Ge<sub>4</sub>RuP<sub>4</sub> (P1) by r2SCAN → volume 18.1 Å³/atom
KTlCl<sub>4</sub>(001) surface (I4<sub>1</sub>/a), 7.5 Å slab by mBEEF (remark: doubtful: it includes the strain energy of another functional's geometry) → surface energy 0.12 J/m2
SrAgCrTe<sub>3</sub> (P2<sub>1</sub>/m) by r2SCAN → lattice constant a 8.328 Å, lattice constant b 4.280 Å, lattice constant c 9.731 Å, density 6.236 g/cm³, mean distance to the nearest neighbour 2.884 Å, β of the conventional cell 104.6 °
GeSi<sub>6</sub>C (Amm2) by r2SCAN → density of states within about 0.4 eV of the Fermi level 0.090 states/eV per atom
InSiS<sub>3</sub>, nanosheet by v2-sregTM → electron affinity 4.43 eV
Zr<sub>6</sub>IrSb<sub>2</sub> (P31m), neutral vacancy on the Sb sublattice (V<sub>Sb</sub>), 27-atom cell, chemical potentials of the pure elements by r²SCAN+SOC → formation energy 4.58 eV
Mg<sub>3</sub>Au<sub>2</sub>Zn<sub>4</sub>(010) surface (C2/m), 4.3 Å slab by PET-MAD-S 1.6 (machine-learned potential) → surface energy 0.98 J/m2
Ag3CuAl3 (I4mm), (110) surface, 10.5 Å film by r2SCAN (remark: doubtful: the k-mesh, or the interpolation on it, may be too coarse) → work function 4.46 eV
Ti<sub>2</sub>TaGe<sub>6</sub>(001) surface (C222), 13.5 Å slab by PET-OMAD-S (machine-learned potential) → surface energy 1.54 J/m2
Ge<sub>3</sub>Si<sub>7</sub>C<sub>2</sub> (Cm), S at the C position (S<sub>C</sub>) (next to 2 Ge and 2 Si), 1 of 6 replaced by r2SCAN → substitution energy -0.21 eV
Ca<sub>6</sub>Mg<sub>2</sub>N(111) surface (Fm-3m), 17.7 Å slab by HSEsol → computed band gap 0.00 eV
GeO2 (Ama2), Bi substituting for Ge, 1 in 12 by PBEsol → net spin moment of the cell 1 μB, largest spin moment on one atom 0.206 μB